DFT results

According to PET-MAD-S 1.6 (machine-learned potential), the Cs-Rb-Hg compound Cs3RbHg4 (space group P1) has an elastic Debye temperature of 79.44 K.

At the DFT-r2SCAN level, As substituting for O in rhombohedral BaBiO3 (space group R-3) (1 in 18) shows a computed widest gap near the Fermi level of 0.375 eV and a computed gap between filled and empty levels of 0.000 eV.

At the DFT-HSE06 level, a neutral Rb monovacancy (VRb) (site 3 of 3) in rubidium bismuth fluoride (Rb3BiF6) (space group R3) (30-atom cell) shows a mean outward shift of the defect site's first shell of neighbours of 0.425 Å and a largest shift of a host atom of 0.974 Å.

According to DFT-PBEsol, the Ta-Nb-V compound Ta4Nb2V (space group P21/m) has a density of 13.44 g/cm³, a mean distance to the nearest neighbour of 2.745 Å, a lattice constant a of 7.048 Å, a lattice constant b of 4.578 Å, a lattice constant c of 7.943 Å and a β of the conventional cell of 112.1 °.

According to DFT-PBEsol, a (110)-oriented surface of V-Pt compound VPt8 (space group I4/mmm) (17.6 Å film) has a surface energy of 2.08 J/m2.

According to DFT-HSE06, a substitutional As impurity at the S site (AsS) in Zn4S2SeTe (space group P-4m2) (1 in 8) has a computed widest gap near the Fermi level of 1.835 eV and a computed gap between filled and empty levels of 0.000 eV.

At the DFT-PBEsol level, the (100) surface of Cs3Rb2I5 (space group C2/m) (22.9 Å film) shows a surface energy of 0.22 J/m2.

At the DFT-r2SCAN level, a neutral Ni vacancy (site 3 of 5) in FeNi14Si (space group P4/mmm) (32-atom cell) shows a density of states within about 0.4 eV of the Fermi level of 0.946 states/eV per atom, a spin polarisation near the Fermi level of -62.96 %, a net spin moment of the cell of 23.07 μB and a largest spin moment on one atom of 3.146 μB.

According to OFR2, a substitutional Al impurity at the Zn site (AlZn) (next to 8 Sc and 6 Zn) in Sc-Fe-Zn compound Sc5FeZn4 (space group P4/mmm) (1 in 16) has a density of states within about 0.4 eV of the Fermi level of 0.740 states/eV per atom.

At the SOGGA11 level, a substitutional Fe impurity at the Ge site (FeGe) in hafnium germanide (Hf3Ge2) (space group P4/mbm) (1 in 12) shows a density of states within about 0.4 eV of the Fermi level of 0.701 states/eV per atom.

At the DFT-PBEsol level, a substitutional Sb impurity at the Se site (SbSe) (site 3 of 3) in Zn8Se3Te5 (space group P3m1) (1 in 9) (remark: doubtful: the k-mesh, or the interpolation on it, may be too coarse) shows a mean distance from the doped site to its 4 nearest neighbours of 2.555 Å.

According to DFT-r2SCAN, HfZrTi2Pd2 (space group I4/mmm) has a volume of 17.8 Å³/atom.

At the vdW-DF-C09 level, a (110)-oriented surface of Fe-Co-Ni compound Fe3CoNi (space group P4mm) (5.2 Å film) shows a work function of 4.50 eV.

At the DFT-r2SCAN level, a substitutional Ga impurity at the Ir site (GaIr) in Ir-Al compound IrAl3 (space group P63/mmc) (25% Ga) shows a density of states within about 0.4 eV of the Fermi level of 0.268 states/eV per atom.

At the DFT-r2SCAN level, a substitutional C impurity at the N site (CN) (next to 6 Nb) in tantalum niobium nitride (Ta3Nb2N5) (space group P-6m2) (6.67% C) shows a lattice constant a of 2.949 Å, a lattice constant c of 14.39 Å, a mean distance from the doped site to its 6 nearest neighbours of 2.226 Å and a change in volume per atom of 0.334 %.

At the r2SCAN+D3(BJ) level, titanium tin niobium sulfide (TiSnNbS6) (space group Cm) shows a density of states within about 0.4 eV of the Fermi level of 0.345 states/eV per atom.